HSE06 (relaxed in HSE06) predicts that O_i in amorphous InGaZnO<sub>4</sub> generated with a cooling rate of 270 K/ps (at a site where it sits at charge 0 as a peroxide ion, one O bonded to In at 2.15 and 2.21 Å and Zn at 2.36 Å, the other O to Zn at 1.99 and 2.12 Å) (remark: a learned potential made the glass; not checked against measurements, and a related check on crystals missed; one site in one model; a lower form of another sort isn't counted) has an effective two-electron correlation energy (U_eff) of -0.97 eV. hybrid DFT (HSE06) gives interstitial Si near the interface of HfO2/SiO2 on Si(001) (2.5 Å into the amorphous HfO2 from interface 2, the first interface of SiO2 with HfO2, bonded to 1 Hf + 3 O at charge +2, bonded to 1 Hf + 3 O at charge 0) (remark: one site in one model; includes a wider rearrangement of the stack; not converged with the cell's size; this method missed its lab check) a disproportionation energy U_eff for 2 D^q → D^(q+1) + D^(q−1), q = +1 of -0.61 eV.